[DFT (PBEsol)] Hf2Zr3TaC3N3 (space group P2/m): ρ_calc = 10.44 g cm⁻³, formation energy with respect to competing phases = 23 meV atom⁻¹, DOS(E_F) = 0.27 per eV per atom
[r²SCANh] PdTi3Sn12O32 (space group Fmmm): V/N = 11.6 A^3/atom